DFT results

formula	space group	case	functional	remark	formation energy E<sub>f</sub> [eV]
triclinic AlIn<sub>5</sub>PSb<sub>5</sub>	P1	neutral P-on-Sb antisite (P<sub>Sb</sub>) (site 2 of 5), relative to the pure elements, supercell of 36 atoms	MS-B86bl	doubtful: it includes the strain energy of another functional's geometry	-0.17
orthorhombic InHg<sub>2</sub>RbTe<sub>4</sub>	I222	neutral Te-on-Hg antisite (Te<sub>Hg</sub>), relative to the pure elements, supercell of 32 atoms	GGA-PBEsol	doubtful	0.94
La5Sn3Cl	P63/mcm	neutral Sn vacancy, 36-atom cell, from the pure elements	HSE	doubtful: it includes the strain energy of another functional's geometry	3.43
monoclinic Sr<sub>4</sub>SbBr<sub>5</sub>	C2/m	neutral Sb-on-Br antisite (Sb<sub>Br</sub>) (site 2 of 3), relative to the pure elements, supercell of 30 atoms	HSE	-	3.84